Simulation summary

[r²SCAN+rVV10] Cs2KCrBr6(110) (space group Fm-3m), 7.9 Å thick film (remark: doubtful: it includes the strain energy of another functional's geometry): E_surf = 0.23 J m⁻²
[GGA-PBEsol] Sr2TaRuO6 (space group Fm-3m): average DOS within approximately ±0.4 eV of the Fermi level = 0.376 states/eV per atom, spin polarization near the Fermi level = -29.36 %, highest spin magnetic moment among all atomic sites = 0.588 μ_B
[r²SCAN+SOC] LaPdSn2 (space group Cmcm) (remark: doubtful: it includes the strain energy of another functional's geometry): heat of formation = -0.85 eV atom⁻¹
[HSEsol] CuTa2O6 (copper(II) tantalate) (space group Imm2), (100) surface plane, 11.3 Å thick film: E_vac − E_VBM = 8.04 eV
[GGA-PBEsol] Ga3AlSb4 (space group C2221), Sn_Sb (next to 4 Ga), sublattice concentration 1/16 (remark: doubtful): ΔE_sub = 0.49 eV
[r²SCAN] Pd6Ag2B (space group Fm-3m), (111) surface, 9.3 Å film: average DOS within approximately ±0.2 eV of the Fermi level = 0.356 states/eV per atom
[HSE] Sc4ZrRu5(110) (space group P4/mmm), 6.8 Å thick film: average DOS within approximately ±0.2 eV of the Fermi level = 0.690 states/eV per atom
[PET-OMat-S (machine-learned potential)] La2CoCuC (space group P4/mmm), Co_C^{×}, 30-atom cell, μi = μi(pure element): formation energy = 1.99 eV
[OFR2] Rh3Ga (space group Pm-3m), (111) surface, 13.1 Å film: average DOS within approximately ±0.2 eV of the Fermi level = 1.278 states/eV per atom
[HSE] Hf3RuPd2 (space group P4/mmm), (110) surface, 6.8 Å film: average DOS within approximately ±0.2 eV of the Fermi level = 0.543 states/eV per atom
[r²SCAN] M'-gadolinium tantalate, vanadium dopant on a Ta site, sublattice concentration 1/4: total spin magnetic moment of the cell = 28 μ_B, highest spin magnetic moment among all atomic sites = 6.750 μ_B
[HSE] SrLa2P (space group Cm), Vac_Sr^{×}, 36-atom simulation cell: average DOS within approximately ±0.4 eV of the Fermi level = 1.005 states/eV per atom
[rVV10] HfPt2S3Se3 (space group Cm), sheet, 1 layer (remark: doubtful): E_vac − E_VBM = 5.70 eV
[GGA-PBEsol] PbZnSeTe, Tl_Pb in a sheet, sublattice concentration 1/9 (remark: doubtful): workfunction = 5.48 eV
[MACE-MPA-0 (machine-learned potential)] Zr3Ru4Ga (space group P4/mmm), Ga_Zr^{×} (8-fold site), 32-atom cell, μi = μi(pure element): formation energy = 0.62 eV
[GGA-PBEsol] TiIrAl2, thin (100)-oriented layer, ≈8 Å thick, Al → Ge substitution at the outermost Al sites: average DOS within approximately ±0.2 eV of the Fermi level = 0.638 states/eV per atom
[MACE-MPA-0 (machine-learned potential)] SrIrO4 (space group C2/c): bulk modulus B0 = 59 GPa
[HSE] Ta3W (space group R-3m), W_Ta^{×}, 32-atom simulation cell: average DOS within approximately ±0.4 eV of the Fermi level = 0.860 states/eV per atom
[r²SCAN+SOC] Sc2TaNbGe2(001) (space group P-4m2), 22.1 Å thick film: average DOS within approximately ±0.2 eV of the Fermi level = 0.827 states/eV per atom
[SevenNet-l3i5+D3(BJ) (machine-learned potential)] BaCdBiF(100) (space group P4/nmm), 4.6 Å thick film: E_surf = 0.50 J m⁻²
[HSE] Ca3VN3(001) (space group Cmcm), 10.0 Å thick film: conduction band minimum below the vacuum level = 2.07 eV
[GGA-PBEsol] LaBrI2(110) (space group P21/m), 11.6 Å thick film: theoretical band-gap energy = 2.37 eV
[r²SCAN] MoN (molybdenum mononitride) (space group Cmcm): average DOS within approximately ±0.4 eV of the Fermi level = 0.374 states/eV per atom
[HSE] FeNb2O6 (iron(II) niobate) (space group C2/m): heat of formation = -2.50 eV atom⁻¹
[r²SCAN+SOC] TaMo3 (space group P4/nmm), Zr_Ta, sublattice concentration 1/8: average DOS within approximately ±0.4 eV of the Fermi level = 0.441 states/eV per atom
[MACE-MPA-0 (machine-learned potential)] Sn4BiTe5 (space group R-3m), neutral Bi-on-Te antisite (site 3 of 3), 30-atom cell, from the pure elements: formation energy = 0.53 eV
[HSE] Y4Zr3O12 (space group R-3), (0001) surface, 8.8 Å film: conduction band minimum below the vacuum level = 1.63 eV
[LDA] TiZn2Al5 (space group P-1): average DOS within approximately ±0.4 eV of the Fermi level = 0.351 states/eV per atom
[r²SCAN] Ti2V2C3 (space group C2/m): average DOS within approximately ±0.2 eV of the Fermi level = 0.381 states/eV per atom
[MACE-MPA-0+D3(BJ) (machine-learned potential)] Hf2Co12Si7 (space group P-6), Vac_Co^{×} (11-fold site), 42-atom cell, μi = μi(pure element): formation energy = 1.46 eV
[HSE] Rb2CrCl4 (space group I4/mmm), (001) surface, 7.9 Å film (remark: doubtful: it includes the strain energy of another functional's geometry): E_surf = 0.08 J m⁻²
[r²SCAN+SOC] Rb2WF4Cl2(010) (space group C2/m), 9.2 Å thick film (remark: doubtful: it includes the strain energy of another functional's geometry): E_surf = 0.34 J m⁻²